Relaxed structures from a DFT study of O on Ge's site at the I3 (T2) stacking fault on (0001) in Ge (P63/mmc)

They can include metastable forms, forms that only their symmetry keeps from distorting, and reference structures, such as a clean host or a free molecule. Many lattices were held, and may come from another functional. Learned potentials proposed many of the starting structures, and made any amorphous part.

A periodic cell with the fault and a point defect at one site (191 Ge and 1 O atoms), relaxed in r2SCAN:
192
Lattice="11.9986 -6.9274 0 0 13.8548 0 0 0 26.3789" pbc="T T T"
Ge 10.005 -3.476 0.031
Ge 4.001 -0.016 0.018
Ge 7.997 -0.014 0.025
Ge 9.998 3.447 0.024
Ge 1.999 3.453 0.016
Ge 5.993 3.451 0.031
Ge 0 6.906 0.035
Ge 4 6.906 0.035
Ge 8.001 6.914 0.025
Ge 11.997 6.911 0.018
Ge 2 10.372 0.012
Ge 6 10.374 0.024
Ge 10.013 -3.488 2.509
Ge 4 -0.029 2.488
Ge 7.995 -0.025 2.499
Ge 2 3.44 2.485
Ge 5.987 3.44 2.509
Ge 9.998 3.433 2.496
Ge 0.002 6.885 2.515
Ge 3.998 6.885 2.515
Ge 8.004 6.901 2.499
Ge 2 10.357 2.479
Ge 6.002 10.36 2.496
Ge 0 13.826 2.488
Ge 8.002 -2.338 3.325
Ge 1.999 1.134 3.302
Ge 5.992 1.128 3.336
Ge 9.998 1.121 3.331
Ge 7.996 4.589 3.325
Ge 6 8.048 3.331
Ge 1.999 8.051 3.329
Ge 10.005 8.055 3.336
Ge 0.005 11.511 3.314
Ge 3.994 11.512 3.313
Ge 0.018 4.575 3.374
Ge 3.981 4.575 3.374
Ge 8 -2.348 5.794
Ge 1.997 1.076 5.76
Ge 5.984 1.123 5.811
Ge 9.993 1.101 5.802
Ge 7.998 4.579 5.795
Ge 1.999 8.035 5.801
Ge 6.004 8.029 5.803
Ge 10.013 8.049 5.811
Ge 0.005 11.488 5.78
Ge 3.993 11.488 5.78
Ge 0.046 4.538 5.87
Ge 3.953 4.538 5.87
Ge 10.001 -3.495 6.645
Ge 3.988 -0.072 6.63
Ge 7.982 -0.041 6.634
Ge 5.998 3.434 6.644
Ge 9.997 3.419 6.617
Ge 0.002 6.873 6.634
Ge 3.996 6.874 6.635
Ge 8.017 6.886 6.635
Ge 1.999 10.336 6.631
Ge 6.001 10.347 6.616
Ge 0.009 13.781 6.633
Ge 2.001 3.305 6.81
Ge 10.001 -3.509 9.116
Ge 0.334 -0.024 9.075
Ge 3.671 -0.025 9.073
Ge 7.91 -0.017 9.102
Ge 11.976 -0.019 9.101
Ge 5.999 3.421 9.116
Ge 9.999 3.452 9.081
Ge 4.02 6.915 9.102
Ge 8.092 6.911 9.103
Ge 1.999 10.328 9.105
Ge 6.001 10.384 9.079
Ge 2.003 3.415 9.399
Ge 10.197 -5.832 9.897
Ge 7.995 -2.326 9.929
Ge 5.804 1.097 9.897
Ge 9.952 1.143 9.922
Ge 8.007 4.599 9.929
Ge 2 8.041 9.935
Ge 6.05 8.078 9.921
Ge 0.016 11.536 9.888
Ge 3.982 11.535 9.889
Ge 11.951 -2.302 9.977
Ge 4.052 4.631 9.975
O 2.019 1.902 10.479
Ge 10.017 -5.756 12.348
Ge 3.989 -2.271 12.336
Ge 5.983 1.172 12.349
Ge 2.003 1.438 12.276
Ge 0.012 11.585 12.335
Ge 7.997 -2.274 12.379
Ge 11.959 -2.24 12.417
Ge 9.992 1.207 12.373
Ge 4.042 4.688 12.416
Ge 8.003 4.653 12.379
Ge 2 8.097 12.381
Ge 6.008 8.136 12.373
Ge 2 -1.001 13.028
Ge 8.017 -4.586 13.188
Ge 11.956 -4.544 13.223
Ge 5.985 -1.129 13.195
Ge 9.971 -1.087 13.227
Ge 7.981 2.341 13.187
Ge 4.045 2.385 13.226
Ge 2 5.798 13.219
Ge 6.028 5.841 13.225
Ge 10.013 5.798 13.195
Ge 0.01 9.281 13.191
Ge 3.989 9.28 13.191
Ge 2 -1.075 15.563
Ge 8.01 -4.594 15.671
Ge 5.997 -1.134 15.672
Ge 9.99 -1.117 15.696
Ge 0 2.34 15.694
Ge 4.003 2.341 15.696
Ge 7.991 2.333 15.671
Ge 2 5.797 15.693
Ge 6.01 5.811 15.695
Ge 10.002 5.794 15.672
Ge 0.004 9.268 15.669
Ge 3.998 9.268 15.669
Ge 10.001 -5.754 16.509
Ge 3.975 -2.265 16.465
Ge 7.996 -2.286 16.508
Ge 11.993 -2.277 16.515
Ge 2.002 1.187 16.504
Ge 6.001 1.173 16.51
Ge 9.999 1.194 16.508
Ge 8.004 4.641 16.508
Ge 4.008 4.651 16.515
Ge 2.001 8.111 16.505
Ge 6.003 8.122 16.508
Ge 0.027 11.59 16.464
Ge 3.985 -2.284 18.932
Ge 0.013 11.571 18.932
Ge 9.997 -5.758 18.962
Ge 7.996 -2.293 18.961
Ge 11.994 -2.291 18.966
Ge 1.999 1.171 18.959
Ge 6 1.169 18.963
Ge 9.998 1.179 18.961
Ge 4.003 4.637 18.966
Ge 8.001 4.635 18.961
Ge 1.999 8.102 18.958
Ge 5.999 8.106 18.961
Ge 5.989 -3.439 19.779
Ge 9.995 -3.45 19.79
Ge 0.001 0.015 19.786
Ge 3.999 0.015 19.785
Ge 8.002 0.016 19.79
Ge 2 3.481 19.786
Ge 6.003 3.478 19.79
Ge 10.009 3.489 19.779
Ge 0 6.947 19.787
Ge 4 6.948 19.788
Ge 7.997 6.944 19.79
Ge 2 10.41 19.784
Ge 5.997 -3.457 22.259
Ge 9.997 -3.461 22.265
Ge 0.001 0.003 22.262
Ge 4.001 0.003 22.262
Ge 8.003 0.004 22.267
Ge 2.001 3.467 22.262
Ge 6.002 3.467 22.265
Ge 10.003 3.471 22.259
Ge 0.001 6.933 22.263
Ge 4.001 6.933 22.263
Ge 7.998 6.931 22.267
Ge 2.001 10.394 22.262
Ge 9.998 -5.771 23.096
Ge 3.998 -2.307 23.095
Ge 7.998 -2.308 23.099
Ge 11.997 -2.307 23.093
Ge 2 1.156 23.094
Ge 6 1.156 23.096
Ge 10.001 1.159 23.098
Ge 4.001 4.621 23.093
Ge 8 4.619 23.099
Ge 2 8.081 23.098
Ge 5.997 8.086 23.098
Ge 0.001 11.547 23.095
Ge 8 -2.324 25.575
Ge 1.999 1.141 25.567
Ge 5.998 1.144 25.57
Ge 10 1.139 25.574
Ge -0.001 4.606 25.565
Ge 3.999 4.606 25.565
Ge 7.996 4.604 25.575
Ge 11.996 4.603 25.566
Ge 1.999 8.061 25.574
Ge 5.996 8.066 25.574
Ge 9.999 8.071 25.57
Ge 4 11.53 25.566

A periodic cell with the fault and a point defect at one site (191 Ge and 1 O atoms), relaxed in r2SCAN:
192
Lattice="11.9986 -6.9274 0 0 13.8548 0 0 0 26.3789" pbc="T T T"
Ge 11.991 -6.922 0.022
Ge 5.988 -3.457 0.038
Ge 9.988 -3.457 0.017
Ge 3.997 0.002 0.017
Ge 7.988 0.008 0.039
Ge 11.99 0.009 0.024
Ge 1.992 3.469 0.023
Ge 5.992 3.463 0.034
Ge 9.992 3.47 0.025
Ge 3.992 6.931 0.025
Ge 7.988 6.932 0.024
Ge 1.997 10.399 0.033
Ge 11.98 -6.917 2.493
Ge 5.972 -3.447 2.518
Ge 9.975 -3.449 2.485
Ge 3.988 0.007 2.485
Ge 7.971 0.017 2.518
Ge 11.978 0.018 2.495
Ge 1.982 3.475 2.494
Ge 5.981 3.463 2.511
Ge 9.982 3.476 2.498
Ge 3.981 6.936 2.498
Ge 7.974 6.937 2.495
Ge 1.992 10.409 2.51
Ge 9.973 -5.758 3.312
Ge 7.977 -2.297 3.333
Ge 11.972 -2.295 3.312
Ge 1.991 1.159 3.306
Ge 9.976 1.17 3.337
Ge 3.981 4.627 3.33
Ge 7.979 4.627 3.33
Ge 11.982 4.629 3.33
Ge 1.982 8.094 3.33
Ge 5.974 8.093 3.337
Ge 3.976 -2.277 3.374
Ge 5.959 1.158 3.375
Ge 9.959 -5.749 5.778
Ge 7.967 -2.291 5.804
Ge 11.957 -2.287 5.778
Ge 1.996 1.156 5.77
Ge 9.968 1.18 5.811
Ge 3.978 4.626 5.804
Ge 7.975 4.629 5.801
Ge 11.982 4.632 5.803
Ge 1.978 8.096 5.801
Ge 5.962 8.096 5.812
Ge 3.967 -2.248 5.868
Ge 5.93 1.152 5.869
Ge 11.976 -6.89 6.572
Ge 5.969 -3.443 6.643
Ge 9.966 -3.444 6.627
Ge 7.967 0.018 6.644
Ge 11.973 0.018 6.625
Ge 1.956 3.465 6.571
Ge 5.98 3.473 6.646
Ge 9.983 3.493 6.642
Ge 3.967 6.928 6.644
Ge 7.971 6.941 6.625
Ge 1.983 10.403 6.646
Ge 3.919 0.047 6.837
Ge 0.019 0.277 9.017
Ge 1.771 3.309 9.017
Ge 9.936 -3.427 9.099
Ge 7.992 0.027 9.111
Ge 11.983 0.023 9.094
Ge 5.983 3.45 9.119
Ge 10.053 3.577 9.115
Ge 3.928 6.826 9.116
Ge 7.971 6.929 9.094
Ge 2.005 10.414 9.119
Ge 5.973 10.387 9.11
Ge 3.848 0.091 9.415
O 1.323 1.545 9.404
Ge 9.941 -5.726 9.926
Ge 7.96 -2.285 9.944
Ge 11.931 -2.283 9.927
Ge 10.01 1.223 9.931
Ge 3.885 4.445 9.93
Ge 7.987 4.626 9.937
Ge 5.946 8.041 9.93
Ge 1.986 8.089 9.936
Ge 0.092 11.732 9.929
Ge 3.995 -2.298 9.974
Ge 5.99 1.157 9.975
Ge 2.227 1.02 12.079
Ge 10.058 -5.776 12.369
Ge 8.014 -2.317 12.392
Ge 10.055 1.137 12.382
Ge 6.069 1.16 12.419
Ge 0.031 4.568 12.37
Ge 4.01 4.564 12.383
Ge 8.033 4.599 12.386
Ge 6.043 8.043 12.381
Ge 2.034 8.061 12.386
Ge 4.029 11.482 12.418
Ge 0.05 11.563 12.382
Ge 0.177 2.205 13.042
Ge 8.045 -4.633 13.201
Ge 2.057 -1.16 13.211
Ge 6.016 -1.166 13.218
Ge 10.033 -1.186 13.202
Ge 4.029 2.256 13.211
Ge 8.068 2.293 13.227
Ge 2.019 5.746 13.195
Ge 6.017 5.732 13.195
Ge 10.03 5.767 13.195
Ge 0.045 9.24 13.195
Ge 4.047 9.184 13.227
Ge 0.07 2.268 15.578
Ge 8.029 -4.634 15.678
Ge 2.036 -1.162 15.691
Ge 6.027 -1.17 15.693
Ge 10.028 -1.173 15.678
Ge 4.022 2.282 15.691
Ge 8.034 2.296 15.697
Ge 2.019 5.759 15.673
Ge 6.018 5.752 15.676
Ge 10.02 5.762 15.673
Ge 0.028 9.231 15.676
Ge 4.028 9.213 15.697
Ge 10.051 -5.776 16.47
Ge 4.028 -2.327 16.515
Ge 8.028 -2.325 16.509
Ge 2.027 1.139 16.52
Ge 6.029 1.14 16.515
Ge 10.034 1.139 16.512
Ge 0.03 4.575 16.471
Ge 4.018 4.6 16.502
Ge 8.023 4.608 16.511
Ge 2.022 8.067 16.511
Ge 6.031 8.061 16.511
Ge 0.025 11.54 16.502
Ge 10.03 -5.777 18.938
Ge 0.019 4.592 18.938
Ge 8.019 -2.321 18.962
Ge 2.016 1.144 18.971
Ge 6.019 1.145 18.967
Ge 10.021 1.141 18.964
Ge 4.015 4.606 18.959
Ge 8.017 4.61 18.963
Ge 2.015 8.069 18.963
Ge 6.021 8.068 18.963
Ge 0.017 11.537 18.959
Ge 4.017 11.533 18.968
Ge 6.019 -3.475 19.79
Ge 10.019 -3.475 19.787
Ge 0.016 -0.009 19.792
Ge 4.018 -0.01 19.792
Ge 8.019 -0.011 19.79
Ge 2.016 3.454 19.791
Ge 6.016 3.457 19.791
Ge 10.017 3.453 19.79
Ge 0.019 6.905 19.781
Ge 4.018 6.917 19.79
Ge 8.028 6.923 19.781
Ge 2.014 10.381 19.79
Ge 6.008 -3.467 22.265
Ge 10.007 -3.467 22.265
Ge 0.007 -0.004 22.267
Ge 4.008 -0.004 22.267
Ge 8.008 -0.004 22.265
Ge 2.007 3.462 22.267
Ge 6.007 3.462 22.266
Ge 10.006 3.459 22.267
Ge 0.008 6.919 22.261
Ge 4.008 6.925 22.267
Ge 8.011 6.926 22.261
Ge 2.006 10.387 22.265
Ge 10.004 -5.775 23.099
Ge 8.003 -2.311 23.102
Ge 10.005 1.149 23.098
Ge 2.005 1.151 23.097
Ge 6.007 1.152 23.096
Ge 0.005 4.615 23.099
Ge 4.006 4.616 23.101
Ge 8.004 4.617 23.098
Ge 2.004 8.078 23.098
Ge 6.007 8.079 23.098
Ge 0.005 11.541 23.1
Ge 4.005 11.54 23.096
Ge 7.987 -2.302 25.577
Ge 11.991 -2.303 25.571
Ge 1.993 1.158 25.571
Ge 5.995 1.158 25.568
Ge 9.989 1.158 25.573
Ge 3.995 4.62 25.574
Ge 7.99 4.621 25.573
Ge 11.994 4.621 25.573
Ge 1.993 8.087 25.573
Ge 5.991 8.088 25.573
Ge 9.99 8.085 25.571
Ge 3.994 11.547 25.568

A periodic cell with the fault and a point defect at one site (191 Ge and 1 O atoms), relaxed in r2SCAN:
192
Lattice="11.9986 -6.9274 0 0 13.8548 0 0 0 26.3789" pbc="T T T"
Ge 6.003 -3.465 0.017
Ge 10.001 -3.462 0.011
Ge 4.002 0 0.011
Ge 8.001 0.001 0.02
Ge 2.002 3.465 0.011
Ge 5.999 3.463 0.017
Ge 10 3.464 0.011
Ge 0.002 6.93 0.017
Ge 4.001 6.928 0.02
Ge 8.001 6.927 0.011
Ge 2.002 10.391 0.011
Ge 6.005 -3.466 2.49
Ge 10.003 -3.466 2.482
Ge 0.001 0 2.46
Ge 3.998 0 2.481
Ge 8 0 2.495
Ge 1.999 3.461 2.481
Ge 5.997 3.462 2.49
Ge 10.002 3.467 2.482
Ge 0.001 6.932 2.491
Ge 4.001 6.928 2.495
Ge 8.004 6.927 2.482
Ge 2 10.395 2.482
Ge 10.006 -5.777 3.307
Ge 4.002 -2.31 3.31
Ge 8.006 -2.312 3.321
Ge 1.994 1.15 3.306
Ge 5.994 1.151 3.321
Ge 9.999 1.161 3.321
Ge 0.001 4.62 3.31
Ge 3.994 4.615 3.321
Ge 7.998 4.617 3.31
Ge 2.001 8.089 3.321
Ge 6.005 8.078 3.321
Ge 0.001 11.554 3.307
Ge 10.083 -5.822 5.777
Ge 3.994 -2.306 5.781
Ge 8.011 -2.317 5.797
Ge 1.917 1.107 5.776
Ge 5.987 1.147 5.796
Ge 10.001 1.169 5.797
Ge 0 4.612 5.781
Ge 3.987 4.611 5.796
Ge 8.004 4.621 5.781
Ge 1.999 8.096 5.797
Ge 6.013 8.076 5.797
Ge 0 11.642 5.777
Ge 5.998 -3.461 6.606
Ge 10.013 -3.505 6.591
Ge 3.959 0.009 6.591
Ge 8.001 0.001 6.613
Ge 1.988 3.424 6.591
Ge 6.002 3.465 6.605
Ge 10.028 3.497 6.591
Ge 0.002 6.925 6.606
Ge 4.001 6.929 6.613
Ge 8.042 6.936 6.591
Ge 1.972 10.423 6.591
Ge 0.004 0.001 6.88
Ge 10.088 -3.553 9.067
Ge 6.019 -3.475 9.078
Ge 3.878 -0.031 9.066
Ge 7.999 0 9.085
Ge 1.912 3.374 9.066
Ge 5.98 3.452 9.077
Ge 10.031 3.585 9.067
Ge 4 6.928 9.085
Ge 8.12 6.894 9.067
Ge 0 6.951 9.078
Ge 1.967 10.513 9.067
Ge 8.054 -2.365 9.907
Ge 4.018 -2.319 9.918
Ge 5.924 1.135 9.907
Ge 10.019 1.229 9.907
Ge 0 4.639 9.918
Ge 3.945 4.563 9.907
Ge 7.98 4.607 9.92
Ge 6.074 8.062 9.907
Ge 1.979 8.157 9.907
Ge 1.758 1.016 9.955
Ge 11.997 4.893 9.96
O 11.994 6.925 9.957
Ge 10.236 7.943 9.961
Ge 10.026 -5.788 12.404
Ge 3.996 -2.307 12.371
Ge 8.01 -2.314 12.359
Ge 1.972 1.139 12.399
Ge 5.99 1.148 12.358
Ge 9.999 1.166 12.359
Ge 0 4.615 12.371
Ge 3.989 4.614 12.358
Ge 8.001 4.62 12.372
Ge 2 8.094 12.359
Ge 6.009 8.077 12.359
Ge 0 11.577 12.404
Ge 8.005 -4.622 13.185
Ge 2.005 -1.157 13.239
Ge 6.002 -1.161 13.19
Ge 10.001 -1.149 13.19
Ge 0 2.315 13.239
Ge 3.992 2.305 13.182
Ge 7.992 2.309 13.19
Ge 1.995 5.779 13.19
Ge 5.995 5.767 13.19
Ge 9.992 5.769 13.241
Ge -0.001 9.245 13.185
Ge 4.006 9.236 13.19
Ge 8.005 -4.623 15.669
Ge 2.003 -1.157 15.707
Ge 6.003 -1.158 15.669
Ge 9.999 -1.15 15.669
Ge 0 2.314 15.707
Ge 3.992 2.305 15.667
Ge 7.994 2.307 15.669
Ge 1.999 5.778 15.669
Ge 5.995 5.77 15.669
Ge 9.994 5.77 15.709
Ge -0.001 9.244 15.669
Ge 4.003 9.234 15.669
Ge 9.997 -5.771 16.52
Ge 4.009 -2.314 16.508
Ge 8.003 -2.31 16.497
Ge 2.002 1.156 16.519
Ge 5.996 1.153 16.497
Ge 9.999 1.159 16.498
Ge 0 4.629 16.508
Ge 3.996 4.617 16.497
Ge 7.99 4.613 16.509
Ge 2.001 8.086 16.497
Ge 6.002 8.08 16.498
Ge 0.001 11.544 16.52
Ge 9.995 -5.772 18.969
Ge 4.004 -2.313 18.959
Ge 7.999 -2.311 18.951
Ge 2.001 1.155 18.968
Ge 5.996 1.153 18.951
Ge 9.997 1.156 18.952
Ge -0.001 4.624 18.959
Ge 3.996 4.616 18.951
Ge 7.992 4.614 18.96
Ge 1.999 8.083 18.951
Ge 6 8.08 18.952
Ge -0.001 11.542 18.969
Ge 6.004 -3.467 19.784
Ge 9.999 -3.459 19.786
Ge 0 0 19.788
Ge 4.003 -0.003 19.786
Ge 7.999 0 19.778
Ge 1.999 3.468 19.786
Ge 5.994 3.461 19.784
Ge 9.995 3.462 19.786
Ge 0 6.933 19.784
Ge 3.999 6.927 19.778
Ge 7.996 6.924 19.786
Ge 2.004 10.389 19.786
Ge 6.004 -3.465 22.258
Ge 10.001 -3.46 22.259
Ge 0.002 0.001 22.26
Ge 4.004 -0.001 22.259
Ge 8.001 0.001 22.254
Ge 2.001 3.468 22.259
Ge 5.998 3.462 22.258
Ge 9.998 3.463 22.259
Ge 0.002 6.931 22.258
Ge 4.001 6.928 22.254
Ge 7.998 6.926 22.259
Ge 2.005 10.39 22.259
Ge 9.997 -5.771 23.086
Ge 4.004 -2.311 23.09
Ge 8 -2.307 23.091
Ge 2.003 1.156 23.086
Ge 6.002 1.154 23.09
Ge 9.998 1.153 23.091
Ge 0.001 4.622 23.09
Ge 4.001 4.62 23.09
Ge 7.997 4.616 23.09
Ge 2.002 8.081 23.091
Ge 5.998 8.081 23.091
Ge 0.001 11.543 23.086
Ge 9.998 -5.772 25.555
Ge 4.003 -2.311 25.562
Ge 7.999 -2.308 25.563
Ge 2.003 1.156 25.555
Ge 6.002 1.154 25.563
Ge 9.998 1.153 25.563
Ge 0.001 4.621 25.562
Ge 4.001 4.62 25.563
Ge 7.998 4.617 25.562
Ge 2.002 8.081 25.563
Ge 5.999 8.081 25.563
Ge 0.001 11.543 25.555
Ge 0.002 0.001 26.376

A periodic cell with the fault and a point defect at one site (191 Ge and 1 O atoms), relaxed in r2SCAN:
192
Lattice="11.9986 -6.9274 0 0 13.8548 0 0 0 26.3789" pbc="T T T"
Ge 5.998 -3.464 0.028
Ge 9.999 -3.469 0.042
Ge 0 -0.001 0.036
Ge 7.995 -0.002 0.029
Ge 5.996 3.461 0.029
Ge 10.002 3.463 0.036
Ge 0 6.925 0.028
Ge 3.997 6.923 0.03
Ge 8.001 6.929 0.036
Ge 1.996 10.392 0.042
Ge 3.988 0.005 0.055
Ge 1.999 3.45 0.055
Ge 9.998 -3.475 2.52
Ge 3.968 0.007 2.539
Ge 7.984 -0.006 2.5
Ge 11.993 -0.003 2.498
Ge 1.99 3.432 2.539
Ge 5.983 3.454 2.5
Ge 9.995 3.46 2.512
Ge 3.987 6.918 2.501
Ge 7.994 6.925 2.512
Ge 11.99 6.922 2.512
Ge 1.99 10.396 2.519
Ge 5.994 10.388 2.499
Ge 3.998 -2.309 3.337
Ge 7.993 -2.317 3.333
Ge 11.997 -2.31 3.337
Ge 5.984 1.148 3.344
Ge 9.987 1.144 3.326
Ge 3.986 4.609 3.344
Ge 7.983 4.609 3.32
Ge 1.99 8.08 3.333
Ge 5.985 8.077 3.326
Ge 1.951 1.127 3.44
Ge 11.985 4.628 3.364
Ge 10.001 8.065 3.365
Ge 3.993 -2.299 5.805
Ge 7.979 -2.317 5.802
Ge 5.969 1.148 5.815
Ge 9.974 1.125 5.793
Ge 0.005 4.608 5.805
Ge 3.978 4.596 5.815
Ge 7.973 4.604 5.784
Ge 1.982 8.069 5.802
Ge 5.96 8.076 5.793
Ge 11.966 4.581 5.853
Ge 9.95 8.073 5.854
Ge 1.917 1.108 5.969
Ge 9.993 -3.454 6.622
Ge 7.975 -0.012 6.633
Ge 11.982 -0.008 6.633
Ge 9.953 3.428 6.621
Ge 5.985 3.456 6.641
Ge 3.976 6.914 6.633
Ge 7.944 6.907 6.622
Ge 2.005 10.383 6.621
Ge 5.984 10.382 6.633
Ge 3.986 -0.007 6.691
Ge 1.986 3.457 6.691
Ge 11.848 6.84 6.853
O 11.303 6.524 8.74
Ge 10.099 -3.539 9.079
Ge 6.017 -3.448 9.104
Ge 8.035 -0.018 9.102
Ge 5.992 3.461 9.113
Ge 9.98 3.481 9.081
Ge 0.022 6.937 9.104
Ge 8.005 6.905 9.081
Ge 4.001 6.97 9.102
Ge 1.983 10.517 9.078
Ge 3.962 0.061 9.159
Ge 2.033 3.403 9.16
Ge 11.915 4.845 9.764
Ge 10.155 7.898 9.765
Ge 8.066 -2.358 9.923
Ge 4.026 -2.26 9.929
Ge 1.81 1.047 9.876
Ge 6.018 1.144 9.938
Ge 10.03 1.169 9.93
Ge 0.055 4.619 9.929
Ge 3.999 4.642 9.939
Ge 7.987 4.613 9.93
Ge 6.027 8.104 9.93
Ge 1.99 8.166 9.923
Ge 10.112 -5.81 12.284
Ge 2.074 1.198 12.316
Ge 0.023 11.663 12.283
Ge 4.013 -2.292 12.378
Ge 8.039 -2.294 12.371
Ge 6.036 1.168 12.386
Ge 10.034 1.182 12.377
Ge 0.021 4.622 12.378
Ge 4.028 4.645 12.386
Ge 8.018 4.63 12.382
Ge 2.032 8.111 12.371
Ge 6.04 8.101 12.377
Ge 8.082 -4.623 13.132
Ge 0.036 9.313 13.131
Ge 2.029 -1.092 13.191
Ge 6.023 -1.149 13.2
Ge 10.035 -1.133 13.207
Ge 0.068 2.304 13.191
Ge 4.042 2.335 13.211
Ge 8.031 2.322 13.212
Ge 2.016 5.792 13.2
Ge 6.026 5.795 13.213
Ge 10.018 5.785 13.21
Ge 4.036 9.258 13.207
Ge 8.051 -4.617 15.638
Ge 0.027 9.28 15.638
Ge 2.02 -1.136 15.671
Ge 6.027 -1.146 15.679
Ge 10.025 -1.135 15.682
Ge 0.026 2.317 15.672
Ge 4.032 2.328 15.686
Ge 8.024 2.322 15.688
Ge 2.021 5.792 15.679
Ge 6.023 5.788 15.688
Ge 10.024 5.787 15.687
Ge 4.029 9.249 15.682
Ge 10.031 -5.761 16.513
Ge 4.021 -2.294 16.504
Ge 8.028 -2.307 16.495
Ge 2.029 1.171 16.507
Ge 6.026 1.164 16.515
Ge 10.037 1.179 16.496
Ge 0.024 4.629 16.504
Ge 4.021 4.637 16.515
Ge 8.023 4.632 16.514
Ge 2.016 8.106 16.495
Ge 6.04 8.103 16.496
Ge 0.027 11.567 16.513
Ge 10.018 -5.764 18.968
Ge 4.016 -2.299 18.96
Ge 8.019 -2.307 18.956
Ge 2.019 1.165 18.962
Ge 6.019 1.161 18.968
Ge 10.025 1.168 18.957
Ge 0.018 4.626 18.96
Ge 4.015 4.63 18.968
Ge 8.016 4.627 18.969
Ge 2.012 8.096 18.955
Ge 6.025 8.096 18.957
Ge 0.018 11.556 18.967
Ge 6.016 -3.452 19.794
Ge 10.018 -3.455 19.794
Ge 0.021 0.011 19.794
Ge 4.016 0.008 19.795
Ge 8.023 0.006 19.784
Ge 2.016 3.473 19.795
Ge 6.016 3.472 19.797
Ge 10.017 3.473 19.796
Ge 0.02 6.935 19.794
Ge 4.018 6.944 19.784
Ge 8.018 6.936 19.796
Ge 2.018 10.402 19.794
Ge 6.009 -3.458 22.273
Ge 10.011 -3.46 22.272
Ge 0.01 0.005 22.27
Ge 4.008 0.004 22.271
Ge 8.011 0.003 22.266
Ge 2.008 3.467 22.271
Ge 6.007 3.467 22.275
Ge 10.009 3.468 22.273
Ge 0.011 6.931 22.273
Ge 4.009 6.934 22.266
Ge 8.009 6.931 22.273
Ge 2.01 10.397 22.271
Ge 10.008 -5.77 23.105
Ge 4.006 -2.303 23.111
Ge 8.01 -2.307 23.104
Ge 2.007 1.158 23.105
Ge 6.006 1.154 23.105
Ge 10.007 1.157 23.104
Ge 0.009 4.619 23.111
Ge 4.004 4.622 23.105
Ge 8.007 4.621 23.108
Ge 2.009 8.088 23.104
Ge 6.007 8.085 23.104
Ge 0.008 11.55 23.105
Ge 9.999 -5.774 25.579
Ge 3.996 -2.304 25.589
Ge 8.001 -2.312 25.579
Ge 5.992 1.15 25.582
Ge 1.997 1.152 25.579
Ge 9.997 1.153 25.579
Ge 0.003 4.611 25.589
Ge 3.993 4.613 25.582
Ge 7.999 4.617 25.584
Ge 1.999 8.083 25.579
Ge 5.997 8.08 25.579
Ge 0 11.545 25.579
